Calculated properties

Task: estimate the r2SCAN+rVV10 result for Sr₅Bi₂Te₂S₆ (P3̄m1, trigonal).
Answer: mass-specific isochoric heat capacity at 298 K 0.274 J/(g K)

Q: What does r2SCAN+rVV10 give for Y₄Te₂SeS₄ (C2/m, monoclinic)?
A: The mass-specific isochoric heat capacity at 298 K is 0.314 J/(g K).

Q: What does r2SCAN+U give for Ca₂FeO₃Cl (P4/nmm, tetragonal)?
A: The Fe–O nearest-neighbor distance is 1.89 angstrom, the Ca–O nearest-neighbor distance is 2.22 angstrom and the Ca–Cl nearest-neighbor distance is 2.94 angstrom.

Task: estimate the r2SCAN + spin-orbit coupling result for ScAgGe (P6̄2m, hexagonal) (remark: The undoped crystal's own electrons and holes change the coefficient by 10 μV/K or more up to 10²⁰ per cm³ at 300 K, up to 10²¹ at 600 K and up to 10²¹ at 900 K, and the second set's often at heavier doping and lower temperature too. Those values, of which some even have their sign reversed, hang on the overlap, and on giving electrons and holes the same relaxation time. r2SCAN can close a real gap. HSE06 gives these bands no gap).
Answer: σ/τ (undoped, 300 K) 35 ×10¹⁸ per Ω m s, σ/τ (undoped, 600 K) 39 ×10¹⁸ per Ω m s and σ/τ (undoped, 900 K) 44 ×10¹⁸ per Ω m s